Computed values

Calculations on orthorhombic Pb3CdSeTe3 (Pmmm) (-3.6% uniaxial strain along [010]) with DFT-LDA yield a uniaxial normal stress (compression negative) of -5.543 GPa.

Calculations on tetragonal La2ScAlO6 (I4/m) with BLYP yield an electron effective mass of 0.75 m0.